DFT results

PET-OMat-S (machine-learned potential) predicts that As3Ga2In4P3 (Cm) has an elastic Debye temperature of 279.5 K.
PBE predicts that a (001) slab of HfO2 (Pbca) (15.3 Å film) has a mean distance to the nearest neighbour of 2.067 Å, a distance between the film's outermost nuclei of 14.48 Å and a shortest distance between two atoms of 1.965 Å.
HSE03 predicts that W2SSeTe2 (P3m1) has a theoretical widest gap near the Fermi level of 0.984 eV and a theoretical gap between filled and empty levels of 0.984 eV.
PBE+D3(BJ) predicts that a freestanding sheet of Sb2Te3 (R-3m) (2 layers) has a cleavage energy of 0.5 J/m2.